At the DFT (PBEsol) level, TaVMoSi6 (P2) (+2.4% biaxial strain in the (001) plane, other dimensions held) shows a DOS within ~0.2 eV of E_F of 0.450 states/eV per atom.
At the PET-OMat-S (machine-learned potential) level, Mg7Se2Te5 (R3m) shows an elastic stiffness constant C44 of 10.14 GPa, a Poisson's ratio from the Hill-averaged bulk and shear moduli of 0.348, a longitudinal wave velocity of the polycrystalline aggregate of 3.849 km s⁻¹, a transverse elastic wave velocity in the polycrystal of 1.859 km s⁻¹ and a Debye temperature (elastic) of 195.4 K.
At the DFT (PBE) level, rock-salt YN (Fm-3m) (remark: without LO-TO splitting) shows a highest Γ-point phonon frequency of 173 cm⁻¹.
According to DFT (r2SCAN), SrCaTi2O6 (P4/mmm) (at 2.5 GPa) has a theoretical electronic band gap of 2.3 eV.